r2SCAN meta-GGA gives Pd2LaCaP2 (space group P-3m1, no. 164) an electronic density of states at the Fermi level N(EF) of 0.22 per eV per atom. r2SCAN+U gives V2NbO7 (space group Pa-3, no. 205) an electronic density of states at the Fermi level N(EF) of 0.30 per eV per atom.